Computed values

When V5Cu4Si4 (I4/m) is calculated with r²SCAN, the total magnetic moment per atom is 0.00 μB per atom.

When Ba2Pt6GaAl (R-3m, rhombohedral) is calculated with r²SCAN, the interband ε_2 averaged over 800–2500 nm is 34.